DFT results

TASK predicts that Ca1 K1 P1 [No. 129] has a hole effective mass mh* harmonically averaged over directions of 1.856 m0.
r²SCAN gives Al2 B1 Ga2 N5 [No. 160] a hole effective mass mh* harmonically averaged over directions of 0.651 m0.
r²SCAN gives Na1 O2 Rb5 Te1 [No. 123] (remark: doubtful) a hole effective mass mh* harmonically averaged over directions of 2.562 m0.
mBJ gives Ga1 Hg2 Li1 Te4 [No. 121] a hole effective mass mh* harmonically averaged over directions of 0.271 m0.
r²SCAN gives AuZn2AlTe4 [I-42m] a hole effective mass mh* harmonically averaged over directions of 0.250 m0.
r²SCAN gives Ag2NaInBr4 [P2/m] (remark: doubtful) a hole effective mass mh* harmonically averaged over directions of 0.514 m0.
rVV10 gives GeSb2S4 [R-3m] a hole effective mass mh* harmonically averaged over directions of 0.419 m0, a GH of 25.87 GPa, a modulus of elasticity (Hill average) of 64.34 GPa, an elastic stiffness coefficient c11 of 99.87 GPa and an elastic stiffness coefficient c12 of 28.83 GPa.
MVS predicts that Cd1 K1 Li1 Se2 [No. 119] has a hole effective mass mh* harmonically averaged over directions of 0.782 m0.
DFT-LDA gives BeCd3O4 [I-42m] (remark: doubtful) a hole effective mass mh* harmonically averaged over directions of 1.486 m0.
TM gives Au1 Ba1 Ca1 Sb1 [No. 216] a hole effective mass mh* harmonically averaged over directions of 0.234 m0.
GGA-PBEsol gives B2 Ca1 Se4 [No. 66] (remark: doubtful) a hole effective mass mh* harmonically averaged over directions of 0.498 m0.
r²SCAN gives Bi1 O4 Y1 [No. 13] (remark: doubtful) a hole effective mass mh* harmonically averaged over directions of 2.468 m0.
DFT-LDA predicts that CuInSiSe4 [I-4] (remark: doubtful) has a hole effective mass mh* harmonically averaged over directions of 0.315 m0.
r²SCAN predicts that As1 Mg2 P3 Si2 [No. 5] has a hole effective mass mh* harmonically averaged over directions of 0.344 m0, a GH of 36.77 GPa, a modulus of elasticity (Hill average) of 95.05 GPa, a highest Gamma-point phonon wavenumber of the calculated cell of 475.4 cm^-1, a ΔE_mix vs. I4̄2d MgSiP₂ and I4̄2d MgSiAs₂ of 2.718 meV atom⁻¹ and a νH of 0.293.
HSE gives CdPb4SSe4 [I-4m2] (remark: doubtful) a hole effective mass mh* harmonically averaged over directions of 0.666 m0.
BEEF-vdW predicts that Hf2 S2 Se4 Ti1 [No. 5] has a hole effective mass mh* harmonically averaged over directions of 0.277 m0.
mBEEF gives As1 P1 S6 Sr2 [No. 146] a hole effective mass mh* harmonically averaged over directions of 1.438 m0.
r2SCAN+rVV10 gives In4Ga2P3As3 [P3m1] a hole effective mass mh* harmonically averaged over directions of 0.105 m0.
GGA-PBEsol gives In2Al3As2Sb3 [Imm2] a hole effective mass mh* harmonically averaged over directions of 0.113 m0, a GH of 27.82 GPa, a modulus of elasticity (Hill average) of 71.34 GPa, a νH of 0.282 and an empirically estimated Vickers hardness of 4.201 GPa.
rev-vdW-DF2 predicts that Ga4 In2 S1 Se2 Te3 [No. 8] has a hole effective mass mh* harmonically averaged over directions of 0.764 m0.
r²SCAN predicts that PbZn3Se2Te2 [Amm2] has a hole effective mass mh* harmonically averaged over directions of 0.593 m0.
r2SCAN+D3(BJ)-ATM gives Al2WO6 [P-31m] a hole effective mass mh* harmonically averaged over directions of 0.819 m0.
mBJ gives In2 Se5 Sn1 [No. 1] a hole effective mass mh* harmonically averaged over directions of 0.802 m0.
AM05 gives Li2CN2 [I4/mmm] a hole effective mass mh* harmonically averaged over directions of 1.198 m0.